| Formula | Space group | Case | Theory | Remark | Result |
|---|---|---|---|---|---|
| rhombohedral Sn4AuCo2 | R-3m, #166 | under 5 GPa | r²SCAN | - | near-Fermi-level density of states (DOS, window half-width ≈ 0.2 eV) 0.451 states/eV per atom |
| cubic CoBa4 | Pm-3m, #221 | - | HSE | - | near-Fermi-level density of states (DOS, window half-width ≈ 0.2 eV) 0.741 states/eV per atom; G_H 9.45 GPa; Hill Young's modulus E_H 22.70 GPa; elastic stiffness c11 22.75 GPa; elastic stiffness c12 7.60 GPa; elastic stiffness c44 10.96 GPa |
| orthorhombic CdPdMnTi | Pmmm, #47 | +1.5% (010) biaxial strain, out-of-plane dimension fixed | MS0 | doubtful | near-Fermi-level density of states (DOS, window half-width ≈ 0.2 eV) 0.692 states/eV per atom; average band velocity magnitude at E_F 3.863 10⁵ m/s; degree of spin polarisation around E_F -16.05 %; largest local spin magnetic moment μ_spin 3.461 Bohr magnetons |
| tetragonal PdNiPt5Si2 | I-4m2, #119 | +0.5% (001) biaxial strain | rMS-RPBEl | - | near-Fermi-level density of states (DOS, window half-width ≈ 0.2 eV) 0.678 states/eV per atom |
| cubic Co4VTi | F-43m, #216 | - | r²SCAN | - | near-Fermi-level density of states (DOS, window half-width ≈ 0.2 eV) 0.918 states/eV per atom; degree of spin polarisation around E_F -47.32 %; largest local spin magnetic moment μ_spin 1.514 Bohr magnetons |
| MgSn2Sb2 | R-3m | on the lattice of MgSn2As2 | r²SCAN+D3(BJ) | - | near-Fermi-level density of states (DOS, window half-width ≈ 0.2 eV) 0.250 states/eV per atom |
| MnNi5Ga4 | P4/mmm | - | GGA-PBEsol | - | near-Fermi-level density of states (DOS, window half-width ≈ 0.2 eV) 0.526 states/eV per atom; degree of spin polarisation around E_F -8.25 %; largest local spin magnetic moment μ_spin 3.381 Bohr magnetons |
| monoclinic Al3Te4 | C2/m, #12 | - | rMS-RPBEl | - | near-Fermi-level density of states (DOS, window half-width ≈ 0.2 eV) 0.214 states/eV per atom |